Calculations on the magnesium cadmium zinc telluride MgCd₃Zn₂Te₆ (Cm, no. 8) with r2SCAN meta-GGA yield a formation energy from the elements of -0.63 eV atom⁻¹.

Calculations on Mg₄La₂PtPd intermetallic (Amm2, no. 38) with r2SCAN+D3(BJ)+SOC (remark: doubtful: it includes the strain energy of another functional's geometry) yield a formation energy from the elements of -0.62 eV atom⁻¹.

Calculations on the (110) surface of RhO2 (Pa-3) (6.8 Å film) with r2SCAN meta-GGA yield a mean nearest-neighbour (NN) spacing of 1.913 Å, a z_max − z_min of the slab's atomic positions of 6.502 Å and a shortest interatomic distance of 1.876 Å.

Calculations on a (10-10) slab of barium magnesium fluoride Ba₂MgF₆ (P-3m1, no. 164) (19.9 Å film) with vdW-DF2 (remark: doubtful: the result may have an error that comes from the set-up or the analysis) yield a calculated E_g (direct) of 4.878 eV.

Calculations on the (110) surface of CsRbAu2 (Amm2) (12.1 Å film) with DFT (PBEsol) yield a surface energy σ of 0.20 J/m^2.

Calculations on a freestanding sheet of ScOCl (Pmmn, no. 59) (3 layers) with r2SCAN+D3(BJ) yield an average electron effective mass of 1.25 m0.

Calculations on Fe substituting for Bi (Fe_Bi) (9-fold site) in lanthanum bismuth nitride La₇Bi₃N₂ (I4/mmm, no. 139) (1 in 6) with r2SCAN meta-GGA yield a unit cell dimension a of 5.064 Å, a lattice parameter c of 26.89 Å, an average distance from the dopant site to its 9 nearest neighbors of 3.306 Å and a ΔV_atom/V_atom of -0.896 %.

With r2SCAN meta-GGA, we obtain for Si substituting for N (next to 3 In and 3 Sc) in YSc2In2N5 (R3m) (5% Si) a unit cell dimension a of 3.335 Å, a lattice parameter c of 40.66 Å, an average distance from the dopant site to its 6 nearest neighbors of 2.499 Å and a ΔV_atom/V_atom of 3.833 %.

Calculations on a neutral O interstitial (Oᵢ) in gallium tantalum oxide GaTaO₄ (Pnc2, no. 30) (24-atom cell, from the pure elements) with optB88-vdW (remark: doubtful: it includes the strain energy of another functional's geometry) yield a formation enthalpy of 1.76 eV.

Calculations on the (110) surface of Ti3ZnAl (Cmcm) (7.6 Å film) with HSE06 hybrid DFT yield an electron work function of 3.60 eV.

With SevenNet-l3i5 (machine-learned potential), we obtain for Sb substituting for Se (Sb_Se) (next to 1 Ge, 3 Li and 2 Zr) in Li₂GeZrSe₄ (P2/m, no. 10) (1 in 16) a ΔE_sub of 1.83 eV.

With DFT (PBEsol), we obtain for a neutral S interstitial (Sᵢ) in nickel silver sulfide Ni₆AgS₈ (R-3, no. 148) (30-atom cell, from the pure elements) a formation enthalpy of 1.50 eV.

With HSE06 hybrid DFT, we obtain for Pd substituting for Lu in LuVO4 (C2/c) (1 in 4) a ΔE_sub of 11.02 eV.

With DFT-LDA, we obtain for SnTeS₄ (Pmn2₁, no. 31) a hole effective mass (harmonic mean over directions) of 0.689 m0.

Calculations on CoRhAs2P2 (Pc) with AM05 yield a calculated band gap of 0.42 eV.

Calculations on a neutral La vacancy (V_La) in lanthanum rhodium antimonide LaRhSb₂ (C2/m, no. 12) (32-atom cell, from the pure elements) with PET-OMat-S (machine-learned potential) yield a formation enthalpy of 3.52 eV.

Calculations on D03 Fe3Ga (Fm-3m) with AM05 (remark: doubtful: the average over energy may be far from the value at the Fermi level itself, and can even change the other way) yield a density of electronic states g(E) within roughly 0.4 eV on either side of the Fermi level of 0.985 states/eV per atom and a DOS spin polarization near E_F of -28.27 %.

Calculations on RhPt₂CuNi₄ intermetallic (I4/mmm, no. 139) with DFT (PBEsol) yield a calculated band gap of 0.00 eV.

Calculations on Sc substituting for Nb (Sc_Nb) in Nb₃Au intermetallic (Pm-3n, no. 223) (1 in 24) with HSE06 hybrid DFT yield a ΔE_sub of -0.64 eV.

With r2SCAN meta-GGA, we obtain for a neutral H interstitial defect (Hᵢ) in manganese palladium phosphide MnPdP (P-62m, no. 189) (27-atom cell) a density of electronic states g(E) within roughly 0.4 eV on either side of the Fermi level of 0.551 states/eV per atom, a DOS spin polarization near E_F of -10.73 %, a total spin magnetic moment of the cell of 25.93 Bohr magnetons and a maximum atom-resolved spin moment of 3.198 Bohr magnetons.

Calculations on HfScZr₆Sb₄P₄ (Cm, no. 8) with PET-OMAD-S (machine-learned potential) yield a shear modulus (VRH average) of 67.24 GPa, a Hill Young's modulus E_H of 168.4 GPa, a maximum zone-centre phonon frequency ω_max of the modelled cell of 379.9 1/cm, a mixing enthalpy with respect to P3m1 HfZr₃Sb₂P₂ and P3m1 ScZr₃Sb₂P₂ of -3.143 meV per atom, a Poisson's ratio (Hill) of 0.252 and a v_L (polycrystal) of 5.391 km/s.

With HSE06 hybrid DFT, we obtain for the potassium sodium chromium hydride K₂NaCrH₆ (Fm-3m, no. 225) (remark: doubtful: the run may have ended in a false, metastable or unconverged electronic or spin state) a calculated band gap of 4.52 eV.

Calculations on a thin film exposing the (001) face of Mg₂Pd₄Sn₃ intermetallic (about 9 Å thick ({0001} on the underlying hexagonal axes), with Ga for the outermost Sn) with DFT (PBEsol) yield a calculated band gap of 0.00 eV.

Calculations on Cu substituting for Ti (Cu_Ti) in tetragonal PbTiO₃ (1 in 8) with DFT (PBEsol) yield a ΔE_sub of 9.80 eV.

With PBEsol+DMFT, we obtain for Cr substituting for Fe (next to 4 Co, 4 Fe, 2 Ni and 2 Pt) in Fe4CoPtNi2 (Pmm2) (1 in 16) a largest long-lived d-shell local moment in the paramagnetic state of 2.445 Bohr magnetons and a maximum instantaneous local moment of a d shell of 2.871 Bohr magnetons.

Calculations on Rh substituting for Ti (Rh_Ti) in titanium selenide Ti₃Se₄ (P6₃/m, no. 176) (1 in 12) with DFT (PBEsol) yield a ΔE_sub of 2.60 eV.

With DFT (PBEsol), we obtain for TiTeSe₄O₁₂ (P-1, no. 2) a median optical transition energy of 5.671 eV.

With r2SCAN+rVV10, we obtain for Lu substituting for Sr (Lu_Sr) in lithium strontium phosphide LiSrP (P-6m2, no. 187) (1 in 8) a total spin magnetic moment of the cell of 0.957 Bohr magnetons and a maximum atom-resolved spin moment of 0.065 Bohr magnetons.

Calculations on a neutral Ag interstitial in Au3Ag2 (P4/m) (30-atom cell) with r2SCAN meta-GGA yield a density of electronic states g(E) within roughly 0.4 eV on either side of the Fermi level of 0.250 states/eV per atom.

Calculations on a (001) slab of potassium thallium chloride KTlCl₄ (I4₁/a, no. 88) (15.1 Å film) with HSE06 hybrid DFT yield a calculated band gap of 3.98 eV.

Calculations on MgHfIr2 (P4/mmm) with DFT (PBEsol) yield an elastic constant C44 of 99.98 GPa, a Poisson's ratio (Hill) of 0.277, a v_L (polycrystal) of 4.527 km/s, a shear sound speed (polycrystalline) of 2.516 km/s and a Debye temperature from elastic constants of 331.8 K.

With LDA+U, we obtain for a (0001) slab of iron copper oxide FeCuO₃ (R-3, no. 148) (18.2 Å film) (remark: not the ground state) a maximum atom-resolved spin moment of 3.507 Bohr magnetons.